When In3BN4 (Pm, monoclinic) is calculated with GFN1-xTB (tight binding), the softest optical mode frequency at q = 0 (negative if unstable) is -463.5 cm-1. We ran PBEsol on IrRuSr4O8 (C2/m, monoclinic) and found that its magnetic moment is 0.10 μB/atom. When Hg4SSeTe2 (P3m1) is calculated with Stillinger-Weber (force field), the elastic tensor component C44 is 15.24 GPa, the Voigt-Reuss-Hill Poisson ratio ν_VRH is 0.350, the speed of sound (longitudinal, polycrystalline) is 2.946 km s⁻¹, the transverse elastic wave velocity in the polycrystal is 1.416 km s⁻¹ and the elastic Debye temperature θD is 152.6 K. We ran PBEsol on Sb2B3N5 (R3m, rhombohedral) and found that its lattice parameter a is 2.838 angstrom, its c is 40.62 angstrom, its theoretical density is 6.083 g cm⁻³, its mean NN distance is 1.723 angstrom, its distance from antimony to the closest atom in its first coordination shell is 2.100 angstrom and its longest Sb–neighbour distance in the first coordination sphere is 2.383 angstrom. When delta′-Ti2N (I41/amd) (+1.5% biaxial strain in the (001) plane, other dimensions held) is calculated with PBEsol, the calculated E_gap is 0.00 eV. When ordered PbHgS1.5Se0.5 (P3m1, trigonal) (at 4.5 gigapascals) is calculated with HSE06@PBE (remark: doubtful: the step to a band edge, which was taken from another method's bands, may not hold here), the calculated E_gap is 1.18 eV. When a sheet of InBi2SbTe6 is calculated with HSE06@PBE (remark: doubtful), the E_vac − E_CBM is 4.40 eV. When ordered W0.5Mo0.5 (Cmmm, orthorhombic) is calculated with MACE-MPA-0 (machine-learned potential), the K0 is 339 GPa. When ordered PbHf0.5Zr0.5O3 (P4/mmm, tetragonal) is calculated with HSE06, the calculated E_gap is 3.48 eV. When cerussite (lead carbonate) ((001) biaxial strain, ε∥ = +2%, ε⊥ = 0) is calculated with PBE (remark: doubtful), the hole effective mass (harmonic mean over directions) is 3.224 mₑ. We ran rVV10 on MoSTe (P3m1, trigonal) (biaxial ε∥ = +2%, (0001) plane) and found that its average volume per atom is 22.9 Å3/atom. When ZnGeO2 (P4mm) (on the lattice of SnGeO2) is calculated with PBE, the calculated E_gap is 1.28 eV. We ran WC on AgCoVY (Amm2, orthorhombic) and found that its calculated E_gap is 0.00 eV. We ran r2SCAN on BaNi2P2 (I4/mmm) (+1% biaxial strain in the (001) plane) and found that its DOS near EF (about ±0.2 eV) is 0.684 states/eV per atom. When Al3Ga3NAs5 (Pmm2, orthorhombic) ((001) biaxial strain, ε∥ = +1.6%, ε⊥ = 0) is calculated with MACE-MPA-0 (machine-learned potential), the strain-induced change in total energy is 5.118 meV atom⁻¹ and the average in-plane stress (σxx + σyy)/2 (tensile > 0) is 2.346 GPa. We ran MACE-MPA-0 (machine-learned potential) on Cu3PtAs2 (P-4m2, tetragonal) and found that its E_f is -0.05 eV per atom. We ran PET-OMat-S (machine-learned potential) on InAuSb2 (P3m1) and found that its average volume per atom is 33.1 Å3/atom. We ran PBEsol on BaI2 (barium iodide) (Fm-3m, cubic) and found that its Voigt-Reuss-Hill Poisson ratio ν_VRH is 0.339, its speed of sound (longitudinal, polycrystalline) is 2.629 km s⁻¹, its transverse elastic wave velocity in the polycrystal is 1.297 km s⁻¹ and its elastic Debye temperature θD is 121.7 K. When PbSi7C8 (P3m1, trigonal) (at 5 gigapascals) is calculated with PBEsol, the average volume per atom is 10.9 Å3/atom. We ran PBEsol on antifluorite lithium oxide and found that its lattice parameter a is 4.586 angstrom, its theoretical density is 2.058 g cm⁻³, its mean NN distance is 1.986 angstrom, its distance from oxygen to the closest atom in its first coordination shell is 1.986 angstrom and its longest O–neighbour distance in the first coordination sphere is 1.986 angstrom. Experiment gives it a = 4.628 Å (antifluorite) and a density of 2010 kg/m³ (298 K, theoretical density). We ran vdW-DF-cx on MgZnSe2 (R-3m) and found that its energy relative to the R3m phase is 94.14 meV atom⁻¹. When cristobalite silica (P4_12_12, tetragonal) is calculated with LDA, the E_f is -3.03 eV per atom. When it is measured, the formation enthalpy is -909 kJ/mol (α-cristobalite, 298 K). We ran PW91 on a sheet of Zr2Se3S and found that its E_vac − E_VBM is 5.80 eV. We ran PBEsol on TaZrCN (P4/mmm, tetragonal) (uniaxially strained by +1.6% along [001], zero transverse strain) and found that its calculated E_gap is 0.00 eV. We ran PBE on V9CoC6 (I4/m) and found that its lattice parameter a is 5.328 angstrom and its c is 10.49 angstrom. We ran PBEsol on a sheet of MoW2Se6 and found that its E_vac − E_VBM is 5.21 eV. When BaTiO3 (Amm2) (+3% biaxial strain in the (001) plane) is calculated with PBEsol, the calculated direct band gap is 2.450 eV. When unstrained BaTiO3 (tetragonal, P4mm) is measured, the smallest direct gap is 3.05 eV (single crystal, 298 K, from k^2 extrapolation, optical absorption edge). When L12 Pt3Ti (Pm-3m, cubic) is calculated with optB88-vdW (remark: without LO-TO splitting), the highest phonon wavenumber at q = 0 (without LO–TO splitting) is 170 cm-1. When In2GeSiO7 (Cm, monoclinic) (uniaxial strain ∥ [100]: +0.75%) is calculated with SevenNet-l3i5+D3(BJ) (machine-learned potential), the average volume per atom is 12.7 Å3/atom. We ran EAM (force field) on NiCo2Fe3 (P4/mmm, tetragonal) (uniaxial strain ∥ [001]: +3%) and found that its strain-induced change in total energy is 1.765 meV atom⁻¹ and its uniaxial stress (+ tensile, − compressive) is 1.623 GPa. When GaAlN2 (P3m1) is calculated with PBE (remark: without LO-TO splitting), the highest phonon wavenumber at q = 0 (without LO–TO splitting) is 684 cm-1. When Ti2ZrBa3O9 (P4/mmm, tetragonal) (strained +3% in shear between [110] and [001]) is calculated with PBEsol, the calculated E_gap is 1.76 eV.